AlN (P63mc) with Ge on 2.78% of the Al sites (1.3×10²¹ cm⁻³), periodic array of neutral dopants, at the undoped r2SCAN lattice, site symmetry 3m
functional: DFT-r2SCAN
remark: not checked against measurements
mean nearest-neighbor distance of Ge: 2.031 Å
shortest nearest-neighbor distance of Ge: 1.986 Å
longest nearest-neighbor distance of Ge: 2.165 Å
displacement of Ge from the lattice site: 0.02 Å
magnetic moment per dopant: 1 μB
mean nearest-neighbor distance of the replaced atom in the undoped host: 1.891 Å